Simulation summary

| crystal | space group | system | functional | remark | result |
|---|---|---|---|---|---|
| WMo2 | Fmmm | - | DFT (PBE) | - | mean atomic volume 15.9 Å^3/atom |
| La2MnSnO6 | Fm-3m | at 10 GPa | DFT (PBE) | doubtful: the average over energy may be far from the value at the Fermi level itself, and can even change the other way | density of states N(E) averaged over approximately EF ± 0.2 eV 0.433 states/eV per atom; spin polarization near EF 18.10 % |